At the r²SCAN level, monoclinic Eu3Po(SO4)4 in #6 shows a magnetic moment of 0.00 μB per atom.

According to r2SCAN+U, tetragonal Sr2NiRhO6 in #87 has a magnetic moment of 0.00 μB per atom.

At the r2SCAN+rVV10 level, Cs2ReBrCl5 in I4mm shows a magnetic moment of 0.00 μB per atom.

According to r²SCAN, monoclinic Ca8Zn2P in #12 has a magnetic moment of 0.08 μB per atom.

At the r²SCAN level, cubic NbVFe4 in #216 shows a magnetic moment of 0.90 μB per atom.

At the r²SCAN level, tetragonal Rb4LiCu3F12 in #139 shows a magnetic moment of 0.00 μB per atom.

At the r²SCAN level, tetragonal FeCu4Al5 in #123 shows a magnetic moment of 0.00 μB per atom.

According to r²SCAN, Mg14VZn in Amm2 has a magnetic moment of 0.00 μB per atom.

According to r2SCAN+rVV10, Rb3Pa3US8 in R-3m has a magnetic moment of 0.53 μB per atom.

At the r2SCAN+rVV10 level, monoclinic Tl3UGe2Se6 in #12 shows a magnetic moment of 0.00 μB per atom.

According to r2SCAN+rVV10, Tl2CdNpS4 in P2/m has a magnetic moment of 0.00 μB per atom.

According to r²SCAN, rhombohedral Y4ScAl2 in #166 has a magnetic moment of 0.30 μB per atom.